Computed values

compound, symmetry, case, functional, remark, "Q (V_Pd mechanism, equilibrium, Pd-rich, from the most stable site) [eV]", "Q (V_Pd mechanism, equilibrium, Si-rich, from the most stable site) [eV]"
Pd2Si, "P-62m, No. 189", "hafnium impurity atoms dissolved, element-rich limits at μi = μi(pure element) or where a vacancy formation energy reaches zero, other compounds neglected", optB86b-vdW on r2SCAN geometries, the same calculation in r2SCAN missed its lab check; this route is in doubt, 4.52, 1.92